Relaxed structures from a DFT study of Mn on W's site beside O on Se's site in free-standing monolayer 2H-WSe2

They can include metastable forms and reference structures, such as a clean host or a free molecule. Learned potentials proposed many of the starting structures, and made any amorphous part.

A slab (MnOSe71W35, charge +2, net moment 1 μB), relaxed in r2SCAN+rVV10:
108
Lattice="19.7951 0 0 -9.8975 17.143 0 0 0 19" pbc="T T F"
Se -0.001 1.885 7.703
Se 3.288 1.921 7.9
Se 13.201 1.912 7.95
Se 16.508 1.919 7.897
Se -1.661 4.766 7.882
Se 1.662 4.763 7.883
Se 4.956 4.762 7.934
Se 14.836 4.762 7.935
Se -3.301 7.618 7.938
Se -0.002 7.628 7.914
Se 3.303 7.619 7.939
Se -1.653 10.482 7.944
Se 1.655 10.479 7.944
Se -6.592 13.332 7.924
Se 6.594 13.331 7.924
Se 9.897 13.322 7.94
Se -4.945 16.184 7.916
Se 4.944 16.184 7.917
Se 6.596 1.91 7.95
Se 9.896 1.908 7.96
Se 8.249 4.763 7.962
Se 11.548 4.761 7.961
Se 6.604 7.616 7.957
Se 9.896 7.613 7.967
Se 13.193 7.618 7.956
Se -4.956 10.473 7.956
Se 4.954 10.473 7.957
Se 8.247 10.472 7.957
Se 11.549 10.47 7.959
Se -3.298 13.336 7.953
Se -0.001 13.336 7.951
Se 3.299 13.338 7.952
Se -8.299 16.211 7.965
Se -1.651 16.2 7.952
Se 1.653 16.197 7.952
Se 8.302 16.214 7.966
Mn 0.005 0.2 9.475
W -1.541 2.826 9.493
W 1.537 2.823 9.495
W 3.308 0.014 9.567
W 6.577 0 9.61
W 9.9 0.001 9.623
W 13.216 0.004 9.61
W 16.487 0.014 9.568
W 4.919 2.86 9.598
W 8.241 2.859 9.626
W 11.552 2.856 9.626
W 14.882 2.858 9.597
W 0.003 5.698 9.553
W 3.293 5.695 9.589
W 6.588 5.709 9.622
W 9.9 5.707 9.632
W 13.204 5.713 9.621
W 16.5 5.694 9.588
W -4.944 8.56 9.618
W -1.644 8.565 9.6
W 1.642 8.561 9.6
W 4.948 8.56 9.618
W 8.245 8.573 9.63
W 11.549 8.569 9.63
W -6.604 11.445 9.62
W -3.304 11.426 9.616
W 0.003 11.424 9.613
W 3.301 11.431 9.616
W 6.605 11.443 9.62
W 9.898 11.427 9.622
W -4.966 14.296 9.606
W -1.649 14.296 9.617
W 1.649 14.292 9.617
W 4.969 14.294 9.606
W 8.235 14.263 9.598
W 11.56 14.26 9.599
O -0.004 1.92 10.491
Se -8.356 16.293 11.14
Se 8.359 16.297 11.139
Se 3.186 1.915 11.22
Se 16.612 1.914 11.221
Se -1.606 4.69 11.216
Se 1.606 4.687 11.218
Se 6.565 1.907 11.276
Se 9.896 1.904 11.292
Se 13.232 1.909 11.276
Se 4.921 4.75 11.275
Se 14.871 4.749 11.274
Se 8.238 4.76 11.295
Se 11.559 4.757 11.295
Se -3.28 7.593 11.269
Se -0.002 7.582 11.253
Se 3.281 7.595 11.269
Se 6.592 7.613 11.293
Se 9.896 7.616 11.297
Se 13.205 7.615 11.293
Se -4.951 10.473 11.282
Se -1.649 10.467 11.276
Se 1.651 10.464 11.276
Se 4.949 10.474 11.281
Se 8.245 10.482 11.293
Se 11.551 10.48 11.291
Se -3.306 13.341 11.275
Se -0.001 13.332 11.282
Se 3.308 13.343 11.276
Se -6.601 13.356 11.293
Se 6.603 13.354 11.293
Se 9.897 13.352 11.273
Se -4.984 16.202 11.273
Se -1.663 16.2 11.283
Se 1.665 16.197 11.283
Se 4.983 16.202 11.271

A slab (MnOSe71W35, charge +2, net moment 3 μB), relaxed in r2SCAN+rVV10:
108
Lattice="19.7951 0 0 -9.8975 17.143 0 0 0 19" pbc="T T F"
Se -0.001 1.882 7.754
Se 9.898 13.295 7.841
Se -8.2 16.146 7.802
Se 8.2 16.146 7.799
Se 3.249 1.928 7.891
Se 6.586 1.918 7.904
Se 9.898 1.913 7.906
Se 13.209 1.919 7.903
Se 16.544 1.929 7.888
Se -1.662 4.792 7.853
Se 1.662 4.792 7.853
Se 4.951 4.762 7.893
Se 8.247 4.758 7.913
Se 11.549 4.758 7.913
Se 14.844 4.762 7.893
Se -3.302 7.625 7.888
Se 0 7.641 7.87
Se 3.302 7.626 7.888
Se 6.6 7.61 7.9
Se 9.898 7.604 7.903
Se 13.195 7.61 7.901
Se -4.943 10.464 7.888
Se -1.65 10.485 7.887
Se 1.65 10.485 7.887
Se 4.943 10.464 7.887
Se 8.241 10.453 7.884
Se 11.554 10.453 7.884
Se -6.573 13.301 7.855
Se -3.288 13.333 7.886
Se 0 13.34 7.889
Se 3.289 13.333 7.885
Se 6.573 13.301 7.854
Se -4.92 16.184 7.857
Se -1.646 16.203 7.9
Se 1.646 16.203 7.899
Se 4.921 16.184 7.857
Mn 9.895 16.942 9.31
W -1.515 2.905 9.508
W 1.513 2.907 9.51
W 0.001 5.727 9.525
W -6.595 11.422 9.548
W 6.595 11.422 9.548
W 9.898 11.416 9.537
W -8.237 14.266 9.492
W -4.955 14.287 9.537
W 4.955 14.287 9.537
W 8.237 14.267 9.491
W -6.573 17.131 9.512
W 6.576 17.132 9.511
W 6.583 0.008 9.557
W 9.898 0.011 9.57
W 13.212 0.008 9.557
W 4.907 2.86 9.56
W 8.243 2.853 9.577
W 11.552 2.853 9.577
W 14.888 2.859 9.559
W -3.301 5.715 9.551
W 3.302 5.715 9.551
W 6.588 5.711 9.573
W 9.898 5.709 9.579
W 13.207 5.711 9.573
W -4.948 8.567 9.563
W -1.646 8.578 9.551
W 1.646 8.578 9.551
W 4.948 8.567 9.562
W 8.249 8.564 9.566
W 11.546 8.564 9.566
W -3.302 11.43 9.555
W 0 11.434 9.556
W 3.302 11.43 9.555
W -1.647 14.291 9.559
W 1.647 14.291 9.559
O 0.001 2.169 10.543
Se -8.32 16.256 11.078
Se 8.321 16.255 11.079
Se 3.175 1.901 11.179
Se 6.563 1.907 11.23
Se 9.897 1.905 11.246
Se 13.232 1.907 11.23
Se 16.621 1.901 11.179
Se -1.621 4.764 11.21
Se 1.622 4.766 11.211
Se 4.927 4.756 11.233
Se 8.24 4.759 11.243
Se 11.556 4.759 11.243
Se 14.868 4.756 11.232
Se -3.289 7.619 11.223
Se 0 7.619 11.213
Se 3.29 7.619 11.223
Se 6.595 7.619 11.236
Se 9.897 7.617 11.24
Se 13.2 7.619 11.237
Se -4.95 10.478 11.225
Se -1.65 10.481 11.222
Se 1.651 10.48 11.222
Se 4.95 10.478 11.224
Se 8.249 10.48 11.219
Se 11.546 10.48 11.219
Se -6.612 13.345 11.2
Se -3.307 13.34 11.216
Se 0 13.337 11.228
Se 3.308 13.34 11.216
Se 6.613 13.345 11.199
Se 9.897 13.347 11.17
Se -4.965 16.186 11.212
Se -1.659 16.197 11.227
Se 1.66 16.196 11.227
Se 4.966 16.187 11.211

A slab (MnOSe71W35, charge +2, net moment 3 μB), relaxed in r2SCAN+rVV10:
108
Lattice="19.7951 0 0 -9.8975 17.143 0 0 0 19" pbc="T T F"
Se 0.001 1.938 7.689
Se 3.285 1.919 7.9
Se 16.513 1.919 7.896
Se -1.665 4.788 7.877
Se 1.667 4.786 7.879
Se 4.956 4.761 7.937
Se 14.838 4.762 7.935
Se -3.302 7.626 7.939
Se 0 7.642 7.913
Se 3.303 7.626 7.938
Se -1.655 10.488 7.946
Se 1.655 10.487 7.946
Se -6.59 13.324 7.922
Se 6.591 13.323 7.919
Se 9.899 13.298 7.947
Se -4.954 16.184 7.924
Se 4.953 16.184 7.92
Se 6.592 1.909 7.955
Se 9.897 1.905 7.963
Se 13.204 1.91 7.953
Se 8.247 4.758 7.963
Se 11.548 4.758 7.963
Se 6.602 7.613 7.959
Se 9.898 7.606 7.969
Se 13.194 7.614 7.958
Se -4.955 10.472 7.961
Se 4.954 10.472 7.96
Se 8.244 10.46 7.963
Se 11.552 10.459 7.964
Se -3.302 13.34 7.96
Se -0.001 13.34 7.953
Se 3.301 13.341 7.958
Se -8.323 16.206 7.999
Se -1.655 16.2 7.955
Se 1.654 16.199 7.954
Se 8.326 16.206 7.998
Mn 0.002 0.315 9.484
W -1.547 2.854 9.489
W 1.546 2.852 9.491
W 3.303 0.015 9.575
W 6.574 0 9.615
W 9.898 0 9.625
W 13.22 0.001 9.612
W 16.491 0.015 9.572
W 4.912 2.859 9.6
W 8.242 2.856 9.628
W 11.554 2.854 9.627
W 14.887 2.858 9.598
W 0.001 5.712 9.551
W 3.296 5.705 9.59
W 6.588 5.707 9.624
W 9.898 5.701 9.634
W 13.207 5.709 9.623
W 16.499 5.703 9.589
W -1.644 8.572 9.601
W 1.644 8.57 9.601
W 4.946 8.559 9.621
W 8.245 8.562 9.633
W 11.551 8.56 9.633
W 14.849 8.559 9.622
W -6.602 11.441 9.626
W -3.303 11.429 9.621
W 0 11.428 9.616
W 3.303 11.431 9.619
W 6.602 11.44 9.625
W 9.897 11.41 9.628
W 8.23 14.218 9.605
W 11.565 14.217 9.608
W -4.975 14.295 9.614
W -1.648 14.298 9.621
W 1.648 14.297 9.62
W 4.977 14.294 9.61
O -0.002 1.982 10.504
Se -8.373 16.283 11.129
Se 8.372 16.284 11.125
Se 3.176 1.921 11.223
Se 16.621 1.919 11.221
Se -1.606 4.707 11.217
Se 1.607 4.706 11.218
Se 6.561 1.908 11.278
Se 9.898 1.902 11.294
Se 13.236 1.908 11.276
Se 4.92 4.75 11.277
Se 14.875 4.749 11.275
Se 8.237 4.756 11.298
Se 11.56 4.754 11.297
Se -3.279 7.599 11.272
Se 0 7.592 11.254
Se 3.28 7.6 11.272
Se 6.589 7.609 11.296
Se 9.897 7.607 11.3
Se 13.207 7.608 11.297
Se -4.948 10.47 11.287
Se -1.649 10.471 11.28
Se 1.65 10.471 11.279
Se 4.948 10.471 11.285
Se 8.24 10.468 11.297
Se 11.554 10.467 11.297
Se -6.596 13.344 11.311
Se -3.308 13.344 11.278
Se 0.001 13.335 11.285
Se 3.309 13.345 11.276
Se 6.597 13.345 11.308
Se 9.897 13.323 11.283
Se -4.989 16.204 11.278
Se -1.664 16.2 11.287
Se 1.666 16.2 11.286
Se 4.989 16.204 11.275

A slab (MnOSe71W35, charge +2, net moment 5 μB), relaxed in r2SCAN+rVV10:
108
Lattice="19.7951 0 0 -9.8975 17.143 0 0 0 19" pbc="T T F"
Se 0 2.076 7.658
Se 3.26 1.904 7.94
Se 16.533 1.906 7.937
Se -1.681 4.839 7.89
Se 1.682 4.841 7.889
Se 0 7.67 7.933
Se 6.587 1.91 7.984
Se 9.897 1.908 7.99
Se 13.207 1.91 7.984
Se 4.956 4.762 7.963
Se 8.248 4.757 7.995
Se 11.547 4.757 7.995
Se 14.839 4.763 7.964
Se -3.309 7.644 7.964
Se 3.309 7.644 7.964
Se 6.603 7.612 7.989
Se 9.898 7.606 8
Se 13.193 7.613 7.989
Se -4.952 10.472 7.99
Se -1.653 10.498 7.973
Se 1.654 10.498 7.973
Se 4.952 10.473 7.99
Se 8.245 10.456 7.997
Se 11.551 10.455 7.998
Se -6.581 13.307 7.962
Se -3.297 13.337 7.99
Se 0 13.344 7.981
Se 3.297 13.338 7.989
Se 6.581 13.307 7.961
Se 9.898 13.297 7.987
Se -8.272 16.168 8.012
Se -4.932 16.175 7.956
Se -1.648 16.2 7.987
Se 1.649 16.199 7.987
Se 4.934 16.176 7.957
Se 8.274 16.168 8.01
W -1.52 2.914 9.492
W 1.517 2.918 9.493
W 6.581 0.004 9.646
W 13.214 0.004 9.645
Mn -0.008 0.109 9.578
W 4.9 2.856 9.626
W 14.896 2.855 9.626
W -3.304 5.725 9.615
W 0.001 5.742 9.565
W 3.304 5.725 9.615
W -1.646 8.585 9.628
W 1.646 8.585 9.628
W 0 11.437 9.646
W 8.218 14.208 9.644
W 11.577 14.207 9.645
W -4.963 14.288 9.648
W 4.964 14.288 9.647
W -6.574 17.124 9.614
W 6.577 17.128 9.613
W 9.898 0.009 9.657
W 8.241 2.851 9.658
W 11.554 2.851 9.658
W 6.586 5.707 9.653
W 9.898 5.703 9.666
W 13.209 5.708 9.653
W 4.949 8.565 9.652
W 8.244 8.557 9.666
W 11.551 8.556 9.666
W 14.847 8.565 9.653
W -6.597 11.427 9.66
W -3.3 11.429 9.652
W 3.3 11.43 9.652
W 6.598 11.427 9.66
W 9.898 11.405 9.664
W -1.645 14.295 9.653
W 1.646 14.294 9.653
O 0.002 2.096 10.496
Se 3.145 1.916 11.227
Se 16.649 1.918 11.229
Se -1.609 4.745 11.237
Se 1.61 4.747 11.238
Se -8.302 16.229 11.22
Se 8.303 16.229 11.219
Se 6.553 1.912 11.306
Se 9.897 1.906 11.329
Se 13.242 1.912 11.306
Se 4.915 4.749 11.302
Se 14.879 4.75 11.301
Se 8.235 4.753 11.326
Se 11.56 4.753 11.326
Se -3.281 7.613 11.302
Se 0 7.61 11.278
Se 3.282 7.613 11.301
Se 6.588 7.605 11.328
Se 9.897 7.604 11.334
Se 13.208 7.606 11.329
Se -4.943 10.468 11.322
Se -1.646 10.476 11.312
Se 1.647 10.476 11.311
Se 4.943 10.468 11.322
Se 8.241 10.461 11.332
Se 11.554 10.461 11.331
Se -6.583 13.325 11.342
Se -3.3 13.34 11.314
Se 0 13.337 11.321
Se 3.301 13.341 11.314
Se 6.584 13.326 11.342
Se 9.898 13.317 11.317
Se -4.961 16.195 11.316
Se -1.658 16.201 11.318
Se 1.659 16.201 11.318
Se 4.963 16.196 11.313

A slab (MnOSe71W35, charge +1), relaxed in r2SCAN+rVV10:
108
Lattice="19.7951 0 0 -9.8975 17.143 0 0 0 19" pbc="T T F"
Se 0 1.885 7.705
Se 3.29 1.92 7.901
Se 6.594 1.91 7.949
Se 13.201 1.91 7.949
Se 16.505 1.919 7.901
Se -1.66 4.763 7.883
Se 1.66 4.763 7.884
Se 4.958 4.764 7.935
Se 14.837 4.764 7.935
Se -3.304 7.617 7.939
Se 0 7.63 7.916
Se 3.304 7.617 7.939
Se -1.652 10.48 7.945
Se 1.652 10.48 7.945
Se -6.592 13.331 7.927
Se 6.593 13.332 7.927
Se 9.898 13.323 7.94
Se -4.943 16.186 7.916
Se 4.944 16.186 7.916
Se 9.898 1.91 7.959
Se 8.25 4.761 7.961
Se 11.545 4.761 7.961
Se 6.601 7.616 7.957
Se 9.898 7.615 7.965
Se 13.194 7.616 7.957
Se -4.954 10.474 7.956
Se 4.954 10.475 7.956
Se 8.248 10.469 7.959
Se 11.547 10.469 7.959
Se -3.3 13.335 7.952
Se 0 13.338 7.95
Se 3.3 13.335 7.952
Se -8.303 16.214 7.967
Se -1.65 16.197 7.953
Se 1.65 16.197 7.953
Se 8.304 16.214 7.967
Mn 0.001 0.202 9.477
W -1.541 2.823 9.494
W 1.541 2.823 9.494
W 3.307 0.012 9.566
W 6.58 0.002 9.609
W 9.898 0.006 9.621
W 13.215 0.002 9.609
W 16.489 0.012 9.567
W 4.919 2.862 9.596
W 8.24 2.855 9.624
W 11.555 2.855 9.624
W 14.876 2.862 9.596
W 0 5.698 9.553
W 3.291 5.693 9.588
W 6.592 5.71 9.62
W 9.898 5.711 9.63
W 13.203 5.71 9.62
W 16.504 5.693 9.588
W -1.647 8.562 9.599
W 1.647 8.562 9.599
W 4.947 8.564 9.617
W 8.245 8.569 9.628
W 11.55 8.569 9.628
W 14.849 8.564 9.617
W -6.605 11.44 9.618
W -3.301 11.427 9.615
W 0 11.428 9.612
W 3.301 11.427 9.615
W 6.605 11.441 9.619
W 9.898 11.43 9.62
W -4.964 14.298 9.605
W -1.651 14.291 9.616
W 1.651 14.291 9.616
W 4.965 14.298 9.605
W 8.237 14.263 9.597
W 11.558 14.263 9.598
O 0 1.922 10.491
Se -8.357 16.296 11.138
Se 8.359 16.296 11.138
Se 3.189 1.914 11.217
Se 16.606 1.914 11.217
Se -1.604 4.687 11.215
Se 1.605 4.688 11.216
Se 0 7.584 11.25
Se 6.563 1.907 11.274
Se 9.898 1.906 11.289
Se 13.232 1.907 11.274
Se 4.924 4.752 11.272
Se 8.239 4.758 11.291
Se 11.556 4.758 11.291
Se 14.872 4.752 11.271
Se -3.283 7.593 11.266
Se 3.283 7.593 11.266
Se 6.589 7.613 11.289
Se 9.898 7.617 11.295
Se 13.206 7.613 11.289
Se -4.95 10.475 11.28
Se -1.648 10.465 11.273
Se 1.648 10.465 11.273
Se 4.95 10.475 11.28
Se 8.246 10.48 11.289
Se 11.549 10.479 11.289
Se -3.308 13.34 11.273
Se 0 13.334 11.28
Se 3.309 13.34 11.273
Se -6.601 13.354 11.288
Se 6.601 13.355 11.288
Se 9.898 13.352 11.272
Se -4.982 16.204 11.27
Se -1.661 16.197 11.279
Se 1.661 16.198 11.279
Se 4.982 16.204 11.27

A slab (MnOSe71W35, charge +1, net moment 2 μB), relaxed in r2SCAN+rVV10:
108
Lattice="19.7951 0 0 -9.8975 17.143 0 0 0 19" pbc="T T F"
Se -0.007 1.887 7.746
Se 8.217 16.147 7.809
Se -8.221 16.155 7.847
Se 3.244 1.917 7.91
Se 6.581 1.915 7.918
Se 9.897 1.913 7.92
Se 13.205 1.916 7.911
Se 16.525 1.935 7.88
Se -1.662 4.782 7.87
Se 1.66 4.79 7.861
Se 4.95 4.76 7.903
Se 8.247 4.756 7.925
Se 11.546 4.759 7.923
Se 14.844 4.766 7.906
Se -3.303 7.625 7.898
Se -0.001 7.641 7.881
Se 3.302 7.624 7.901
Se 6.598 7.61 7.913
Se 9.898 7.606 7.918
Se 13.197 7.61 7.916
Se -4.944 10.466 7.905
Se -1.65 10.482 7.903
Se 1.649 10.484 7.899
Se 4.946 10.468 7.901
Se 8.244 10.454 7.899
Se 11.553 10.456 7.902
Se -6.574 13.304 7.874
Se -3.292 13.332 7.903
Se 0.001 13.341 7.904
Se 3.291 13.333 7.896
Se 6.577 13.306 7.868
Se 9.9 13.301 7.86
Se -4.921 16.181 7.871
Se -1.646 16.201 7.914
Se 1.646 16.201 7.908
Se 4.933 16.191 7.874
Mn 9.848 16.995 9.347
W 16.501 0.007 9.515
W -1.532 2.865 9.501
W 1.5 2.904 9.517
W 0.003 5.727 9.533
W -8.235 14.261 9.515
W 4.955 14.287 9.547
W 8.239 14.268 9.508
W -6.567 17.118 9.534
W 6.583 0.004 9.571
W 9.9 0.009 9.581
W 13.208 0.006 9.565
W 4.904 2.862 9.571
W 8.239 2.851 9.588
W 11.556 2.856 9.587
W 14.879 2.86 9.565
W -3.297 5.719 9.561
W 3.3 5.708 9.559
W 6.588 5.709 9.583
W 9.897 5.71 9.59
W 13.203 5.707 9.584
W -4.945 8.567 9.576
W -1.649 8.571 9.563
W 1.645 8.576 9.561
W 4.948 8.569 9.573
W 8.247 8.563 9.578
W 11.548 8.564 9.58
W -6.595 11.423 9.565
W -3.301 11.428 9.57
W 0.001 11.435 9.568
W 3.301 11.43 9.565
W 6.6 11.425 9.56
W 9.896 11.42 9.553
W -4.956 14.29 9.555
W -1.648 14.289 9.572
W 1.651 14.292 9.569
O 0.018 2.135 10.54
Se -8.323 16.258 11.094
Se 8.323 16.253 11.106
Se 3.171 1.899 11.187
Se 6.56 1.907 11.24
Se 13.232 1.904 11.238
Se 16.609 1.906 11.186
Se -1.618 4.739 11.204
Se 1.618 4.761 11.218
Se 4.925 4.756 11.242
Se 14.87 4.755 11.239
Se -3.289 7.614 11.237
Se 0 7.615 11.222
Se 3.289 7.615 11.229
Se 6.592 7.617 11.246
Se 13.202 7.616 11.247
Se -4.949 10.477 11.238
Se -1.648 10.476 11.232
Se 1.651 10.479 11.232
Se 4.951 10.48 11.233
Se 8.249 10.479 11.231
Se 11.544 10.48 11.232
Se -6.61 13.344 11.22
Se -3.307 13.337 11.229
Se 0.003 13.338 11.237
Se 3.311 13.34 11.225
Se 6.611 13.349 11.211
Se 9.895 13.35 11.189
Se -4.959 16.184 11.234
Se -1.656 16.196 11.238
Se 1.662 16.196 11.237
Se 4.981 16.196 11.208
Se 9.899 1.906 11.253
Se 8.239 4.757 11.252
Se 11.554 4.758 11.254
Se 9.897 7.618 11.25

A slab (MnOSe71W35, charge +1, net moment 2 μB), relaxed in r2SCAN+rVV10:
108
Lattice="19.7951 0 0 -9.8975 17.143 0 0 0 19" pbc="T T F"
Se 0.001 1.938 7.693
Se 3.288 1.919 7.903
Se 16.509 1.919 7.9
Se -1.664 4.785 7.88
Se 1.665 4.785 7.881
Se 4.957 4.764 7.939
Se 14.838 4.765 7.937
Se -3.305 7.625 7.941
Se 0 7.643 7.917
Se 3.305 7.624 7.941
Se -1.653 10.487 7.948
Se 1.652 10.487 7.948
Se -6.59 13.324 7.926
Se 6.59 13.323 7.924
Se 9.899 13.299 7.948
Se -4.951 16.187 7.924
Se 4.951 16.186 7.921
Se 6.591 1.908 7.956
Se 9.897 1.908 7.964
Se 13.204 1.908 7.954
Se 8.25 4.757 7.966
Se 11.545 4.757 7.966
Se 6.6 7.612 7.961
Se 9.898 7.609 7.971
Se 13.196 7.612 7.961
Se -4.954 10.474 7.962
Se 4.954 10.474 7.961
Se 8.245 10.458 7.966
Se 11.55 10.458 7.966
Se -3.304 13.339 7.961
Se 0 13.342 7.954
Se 3.303 13.339 7.959
Se -8.326 16.207 8
Se -1.652 16.198 7.958
Se 1.651 16.198 7.957
Se 8.328 16.207 7.998
Mn 0.001 0.314 9.485
W -1.547 2.851 9.491
W 1.548 2.851 9.492
W 3.301 0.012 9.574
W 6.577 0 9.615
W 9.898 0.006 9.626
W 13.218 0 9.612
W 16.494 0.012 9.571
W 4.914 2.863 9.601
W 8.239 2.853 9.629
W 11.556 2.853 9.628
W 14.882 2.863 9.598
W -3.293 5.702 9.59
W 0 5.712 9.552
W 3.293 5.702 9.591
W 6.591 5.707 9.625
W 9.898 5.706 9.636
W 13.204 5.707 9.624
W -1.648 8.57 9.602
W 1.647 8.57 9.602
W 4.947 8.563 9.622
W 8.243 8.559 9.634
W 11.553 8.56 9.634
W 14.849 8.563 9.622
W -6.604 11.438 9.626
W -3.302 11.429 9.621
W 0 11.433 9.616
W 3.301 11.428 9.62
W 6.603 11.438 9.625
W 9.897 11.414 9.629
W 8.231 14.22 9.605
W 11.564 14.22 9.608
W -4.974 14.299 9.613
W -1.651 14.294 9.621
W 1.65 14.294 9.62
W 4.975 14.299 9.61
O -0.001 1.984 10.506
Se -8.375 16.285 11.127
Se 8.374 16.286 11.125
Se 3.18 1.92 11.221
Se 16.614 1.919 11.218
Se -1.605 4.705 11.217
Se 1.605 4.705 11.218
Se 6.56 1.907 11.278
Se 9.898 1.905 11.294
Se 13.237 1.906 11.276
Se 4.921 4.753 11.276
Se 8.239 4.754 11.297
Se 11.557 4.753 11.296
Se 14.874 4.752 11.274
Se -3.282 7.598 11.271
Se 0 7.594 11.252
Se 3.282 7.599 11.271
Se 6.587 7.608 11.296
Se 9.898 7.61 11.301
Se 13.209 7.607 11.295
Se -4.948 10.473 11.286
Se -1.648 10.47 11.279
Se 1.648 10.47 11.278
Se 4.948 10.474 11.286
Se 8.242 10.467 11.295
Se 11.553 10.467 11.296
Se -6.596 13.345 11.307
Se -3.31 13.343 11.278
Se 0.001 13.337 11.285
Se 3.311 13.344 11.276
Se 6.596 13.346 11.305
Se 9.897 13.326 11.282
Se -4.988 16.207 11.277
Se -1.662 16.199 11.285
Se 1.663 16.199 11.284
Se 4.989 16.206 11.274

A slab (MnOSe71W35, charge +1, net moment 4 μB), relaxed in r2SCAN+rVV10:
108
Lattice="19.7951 0 0 -9.8975 17.143 0 0 0 19" pbc="T T F"
Se -0.018 1.852 7.767
Se -6.553 13.282 7.844
Se 6.579 13.312 7.85
Se 9.899 13.301 7.83
Se -8.131 16.11 7.761
Se -4.892 16.174 7.843
Se 4.918 16.191 7.843
Se 8.205 16.171 7.801
Se 3.227 1.918 7.902
Se 6.578 1.916 7.9
Se 9.892 1.913 7.903
Se 13.196 1.921 7.899
Se 16.511 1.951 7.879
Se -1.665 4.785 7.854
Se 1.653 4.782 7.851
Se 4.944 4.758 7.888
Se 8.241 4.757 7.909
Se 11.54 4.761 7.908
Se 14.835 4.773 7.89
Se -3.303 7.623 7.882
Se -0.001 7.636 7.87
Se 3.299 7.62 7.888
Se 6.594 7.609 7.895
Se 9.893 7.606 7.897
Se 13.193 7.611 7.896
Se -4.935 10.458 7.88
Se -1.643 10.479 7.883
Se 1.652 10.483 7.882
Se 4.945 10.467 7.882
Se 8.24 10.455 7.878
Se 11.553 10.453 7.877
Se -3.277 13.325 7.879
Se 0.007 13.339 7.884
Se 3.294 13.335 7.882
Se -1.638 16.199 7.895
Se 1.646 16.203 7.894
Mn 9.973 16.837 9.293
W 16.443 0.025 9.5
W -1.564 2.9 9.51
W 1.473 2.91 9.517
W -3.303 5.721 9.548
W -0.001 5.722 9.526
W 3.295 5.704 9.548
W -1.649 8.573 9.546
W 1.646 8.578 9.547
W -6.587 11.411 9.539
W -3.295 11.423 9.548
W 3.304 11.429 9.549
W 6.597 11.428 9.54
W 9.898 11.422 9.527
W -8.216 14.251 9.475
W -4.94 14.282 9.528
W 4.959 14.298 9.53
W 8.243 14.279 9.483
W -6.544 17.1 9.501
W 6.591 0.002 9.552
W 9.899 0.011 9.565
W 13.21 0.006 9.551
W 4.902 2.86 9.555
W 8.235 2.851 9.571
W 11.545 2.858 9.572
W 14.863 2.873 9.556
W 6.582 5.71 9.567
W 9.891 5.712 9.572
W 13.196 5.715 9.568
W -4.947 8.567 9.557
W 4.947 8.57 9.556
W 8.245 8.564 9.558
W 11.543 8.566 9.559
W 0.005 11.434 9.551
W -1.64 14.286 9.553
W 1.651 14.292 9.553
O -0.014 2.166 10.541
Se 8.341 16.291 11.049
Se -8.272 16.221 11.077
Se 3.163 1.886 11.161
Se 6.556 1.905 11.223
Se 9.892 1.906 11.239
Se 13.218 1.908 11.225
Se 16.581 1.916 11.182
Se -1.631 4.764 11.21
Se 1.615 4.765 11.217
Se 4.923 4.752 11.228
Se 8.234 4.758 11.235
Se 11.546 4.762 11.237
Se 14.857 4.767 11.227
Se -3.292 7.619 11.22
Se -0.001 7.618 11.207
Se 3.289 7.615 11.214
Se 6.591 7.619 11.229
Se 9.893 7.621 11.232
Se 13.196 7.622 11.229
Se -4.944 10.473 11.218
Se -1.645 10.477 11.215
Se 1.654 10.48 11.216
Se 4.953 10.482 11.216
Se 8.25 10.484 11.208
Se 11.543 10.482 11.209
Se -6.599 13.332 11.188
Se -3.299 13.332 11.208
Se 0.007 13.336 11.222
Se 3.315 13.342 11.206
Se 6.621 13.357 11.188
Se 9.904 13.356 11.157
Se -4.944 16.174 11.211
Se -1.652 16.192 11.221
Se 1.661 16.197 11.221
Se 4.97 16.194 11.209
